DFT results

Crystal & Symmetry & Theory & V/N [A^3/atom] \\
\hline
rhombohedral ordered Sc$_{2.5}$In$_{0.5}$N$_2$ & R-3m, #166 & r²SCAN & 14 \\